Task: estimate the r2SCAN+rVV10 result for a loss peak (mostly the Si-H stretch of SiH bonded to three Si) in the infrared difference spectrum (after less before, reacting groups only, field normal to the surface, 20 cm-1 line width) of the step Si-H* + HfCl4 → Si-HfCl3* + HCl on Si(100)-(2×1) with the dangling bond of each dimer atom saturated by H (1.2 nm² supercell) (remark: the product may have lower forms).
Answer: harmonic wavenumber 2156 cm-1

Q: What does rev-vdW-DF2 give for the band of the O-H stretch of hydrogen-bonded OH bonded to Si (the 3rd highest in wavenumber of 3 such; one mode per cell) at the reacting site before the step O-H* + HfCl4 → O-HfCl3* + HCl on OH-terminated amorphous SiO2 (4.1 OH nm⁻²) (1.5 nm² supercell) (remark: such values missed their lab check in r2SCAN+rVV10; one small patch, and a learned potential made the glass)?
A: The harmonic wavenumber is 3373 cm-1.

Q: What does HSE06-D3(BJ) give for the band of the scissor of NH2 bonded to Si (2 modes per cell) at the reacting site before the step N-H* + SiMe3Cl → N-SiMe2Cl* + CH4 on β-Si3N4(0001) with surface densities of 6.0 nm⁻² for NH2 and 6.0 nm⁻² for NH (1.5 nm² supercell) (remark: such values missed their lab check in r2SCAN+rVV10)?
A: The harmonic wavenumber (intensity-weighted mean) is 1535 cm-1.